glaserite-type Na<sub>2</sub>BaMg(PO<sub>4</sub>)<sub>2</sub> (P-3m1)
functional: r2SCAN
hole mass (in the ab plane): 6.8 m_e
hole mass (along c): 2.6 m_e

La3Pt8Ga3 (C2/m)
functional: r2SCAN
reflectance (450 nm): 50 %
reflectance (550 nm): 52 %
reflectance (633 nm): 55 %
reflectance (650 nm): 55 %

Zr3PdPtAuZn3 (P-6)
functional: r2SCAN
reflectance (450 nm): 54 %
reflectance (550 nm): 57 %
reflectance (633 nm): 62 %
reflectance (650 nm): 61 %

rhombohedral AcBrClF (R3m)
functional: r2SCAN+rVV10
electron density of states mass: 0.83 m_e
effective density of conduction states at 300 K: 1.9e+19 per cm³
distance to the next conduction band: 1.45 eV
hole mass: 1.3 m_e
hole density of states mass: 1.6 m_e
effective density of valence states at 300 K: 4.8e+19 per cm³

tetragonal Cs<sub>2</sub>KHfOF<sub>5</sub> (I4mm)
functional: r2SCAN
electron mass (in the ab plane): 0.53 m_e
electron mass (along c): 0.43 m_e

HgMnCl4 (R-3m)
functional: r2SCAN+U+rVV10
energy above hull: 22 meV/atom
density: 4.55 g/cm³
formation energy with spin-orbit coupling: -1.174 eV/atom

Y2ScAu6 (C2/m)
functional: r2SCAN
absorption of a small sphere in water (400 to 700 nm): 19 μm²/μm³
absorption of a small sphere in water (700 to 1350 nm): 7.0 μm²/μm³

monoclinic ScNbSi<sub>2</sub> (P2/c)
functional: r2SCAN
elastic constant (C44): 77.2 GPa
elastic constant (C55): 76.2 GPa
elastic constant (C66): 63.4 GPa
elastic constant (C15): -4.5 GPa
elastic constant (C25): -3.5 GPa
elastic constant (C35): 2.8 GPa

rhombohedral KLi<sub>2</sub>Cu<sub>2</sub>As<sub>2</sub> (R-3m)
functional: r2SCAN
reflectance (450 nm): 25 %
reflectance (550 nm): 27 %
reflectance (633 nm): 23 %
reflectance (650 nm): 20 %

tetragonal CoNiPd<sub>6</sub> (P4/mmm)
functional: r2SCAN
permittivity at 633 nm (ε1): -16
permittivity at 633 nm (ε2): 21

triclinic C<sub>26</sub>H<sub>16</sub>F<sub>8</sub>P<sub>2</sub> (P-1)
functional: HSE06
theoretical least direct gap: 4.14 eV
theoretical band gap with spin-orbit coupling: 4.05 eV

monoclinic BiZrS<sub>2</sub> (C2/c)
functional: HSE06
theoretical band gap: 0.00 eV

tetragonal Cr<sub>3</sub>Pd<sub>12</sub>Ga (P4/mmm)
functional: r2SCAN
mean Bader basin volume (Cr): 10.7 Å³
mean Bader basin volume (Pd): 16.0 Å³
mean Bader basin volume (Ga): 11.9 Å³

hexagonal KTlSc<sub>2</sub>S<sub>4</sub> (P-6m2)
functional: r2SCAN
electrons per atom (filled shells, K 3p): 6.0
band centre from the valence band top (filled shells, K 3p): -13.70 eV
electrons per atom (filled shells, Tl 6s): 1.8
band centre from the valence band top (filled shells, Tl 6s): -4.41 eV
electrons per atom (filled shells, Tl 6p): 0.9
electrons per atom (filled shells, Sc 3d): 1.6

YCr4C4 (I4/m)
functional: r2SCAN
elastic constant (C11): 330 GPa
elastic constant (C12): 115 GPa
elastic constant (C13): 149 GPa
elastic constant (C33): 307 GPa
elastic constant (C44): 134 GPa
elastic constant (C66): 99.4 GPa

orthorhombic YNiGaAl<sub>3</sub> (Cmcm)
functional: r2SCAN
absorption of a small sphere in water (400 to 700 nm): 12 μm²/μm³
absorption of a small sphere in water (700 to 1350 nm): 4.6 μm²/μm³